{"compound": "Ba₂CaIn₂Sb₄", "space_group": "No. 12", "system": "(010) face, film 7.7 angstroms in thickness", "method": "hybrid DFT (HSE06)", "remark": "doubtful", "D(E) averaged from about 0.2 eV below to about 0.2 eV above EF [states/eV per atom]": 0.239}
{"compound": "LaIrAl", "space_group": "P-62m", "method": "DFT (r2SCAN)", "D(E) averaged from about 0.2 eV below to about 0.2 eV above EF [states/eV per atom]": 0.680}